{"compound": "(001)-oriented PdPS surface", "space_group": "P2_13", "system": "thickness t = 11.6 Å", "method": "DFT-LDA", "remark": "doubtful: it includes the strain energy of another functional's geometry", "specific surface energy [J m-2]": 0.66}
{"compound": "AuSn", "space_group": "Pnma", "system": "(110) surface, 9.9 Å film", "method": "WC", "remark": "doubtful: it includes the strain energy of another functional's geometry", "specific surface energy [J m-2]": 0.64}
{"compound": "(11-20)-oriented YScAu2Ge2 surface", "space_group": "P3m1", "system": "thickness t = 4.4 Å", "method": "rMS-RPBEl", "remark": "doubtful: it includes the strain energy of another functional's geometry", "specific surface energy [J m-2]": 1.21}
{"compound": "(100)-oriented W2TiVO8 surface", "space_group": "Imm2", "system": "thickness t = 10.1 Å", "method": "AM05", "remark": "doubtful: it includes the strain energy of another functional's geometry", "specific surface energy [J m-2]": 0.94}